Computed values

compound, symmetry, case, functional, remark, result
orthorhombic CaCdCu4O6, Pmm2, -, vdW-DF3-opt1, -, average DOS within approximately ±0.4 eV of the Fermi level 0.288 states/eV per atom
orthorhombic IrCr2AsO8, Cmmm, -, MACE-MPA-0 (machine-learned potential), -, V/N 10.4 Å³ per atom
cubic NaYbF3, Pm-3m, -, r2SCAN+rVV10, -, heat of formation -3.80 eV atom⁻¹
tetragonal Ba2FeZnN, P4/mmm, -, SevenNet-l3i5 (machine-learned potential), not the ground state, single-crystal elastic constant C44 17.12 GPa; Poisson's ratio νH in the Hill approximation 0.273; aggregate compressional wave velocity VP 3.933 km s⁻¹; isotropic aggregate VS 2.199 km s⁻¹; elastic Debye temperature θD 248.4 K
orthorhombic CuAlSnSe4, Imma, -, EV93, -, calculated minimum direct band gap 0.420 eV
tetragonal Mo2WGe2, P4/mbm, -, r2SCAN+SOC, -, V/N 15.2 Å³ per atom
tetragonal ZrHfSi, I4/mmm, in the ZrTiSi lattice, HSE06, -, average DOS within approximately ±0.2 eV of the Fermi level 0.429 states/eV per atom
cubic Pt7Al, Fm-3m, pressurized to 4 GPa, GFN1-xTB (tight binding), -, V/N 16.0 Å³ per atom
C34H30N4S2, P-1, -, r2SCAN+D3(BJ), -, length of lattice vector a 4.527 Å; b-axis lattice constant 9.112 Å; c 16.89 Å; density 1.379 g cm⁻³; ⟨dNN⟩ 1.175 Å; shortest H–neighbor distance in the first coordination shell 1.080 Å
monoclinic C8H4As2, P21/c, -, GAM, doubtful: it includes the strain energy of another functional's geometry, heat of formation 0.25 eV atom⁻¹
AgCu2SbTe4, I-42m, -, MGGAC, -, average DOS within approximately ±0.2 eV of the Fermi level 0.065 states/eV per atom
monoclinic YGaN2, C2/m, -, r2SCAN, -, "density 6.218 g cm⁻³; ⟨dNN⟩ 2.070 Å; length of lattice vector a 5.499 Å; b-axis lattice constant 10.29 Å; c 5.431 Å; ∠(a, c) of the conventional cell 103.4 deg"
tetragonal PdGa2F5, P4/mmm, -, PBEsol+DMFT, -, calculated energy band gap 0.54 eV
trigonal BaCdAu2As2, P-3m1, -, r2SCAN, -, heat of formation -0.55 eV atom⁻¹
TaW5Nb, Fmm2, -, r2SCAN, -, "density 17.26 g cm⁻³; ⟨dNN⟩ 2.737 Å; length of lattice vector a 3.194 Å; b-axis lattice constant 4.532 Å; c 31.71 Å; ⟨dNN⟩ (Nb site, 8-fold coordination) 2.793 Å"
tetragonal ScRh2CoB, P4/mmm, -, PET-OMat-S (machine-learned potential), -, single-crystal elastic constant C44 76.44 GPa; Poisson's ratio νH in the Hill approximation 0.272; aggregate compressional wave velocity VP 6.218 km s⁻¹; isotropic aggregate VS 3.482 km s⁻¹; elastic Debye temperature θD 487.9 K
MoAu5, P2/m, -, PBEsol, -, bulk modulus K 173 GPa
hexagonal MnPtFe6, P-6m2, -, r2SCAN, -, magnetization M 2.71 μB/atom
monoclinic TiMo4Al, C2/m, +0.75% [001] uniaxial strain, PBEsol, -, average DOS within approximately ±0.2 eV of the Fermi level 0.828 states/eV per atom; energy relative to the unstrained structure 0.624 meV per atom; axial stress under uniaxial loading (tensile positive) 1.856 GPa
trigonal LaIrBiO6, P-31c, -, MS-B86bl, doubtful: it includes the strain energy of another functional's geometry, heat of formation -1.46 eV atom⁻¹
Sn2GeTe6, R-3, -, r2SCAN+rVV10, -, V/N 29.6 Å³ per atom
orthorhombic TiPdGeSi, Pmn21, -, MACE-MPA-0 (machine-learned potential), doubtful: it relaxed to a cell whose proportions differ from the given one's by over 8%; without LO-TO splitting, maximum zone-center phonon frequency (no LO-TO splitting) 253 1/cm
monoclinic C12H20CoN2O12, C2/m, pressurized to 2 GPa, rVV10, -, min. optical phonon freq. at Γ (imag. as negative) -205.6 1/cm
orthorhombic HfZrV6Ge4, Amm2, in the HfZrTi6Ge4 lattice, HISS, -, calculated energy band gap 0.00 eV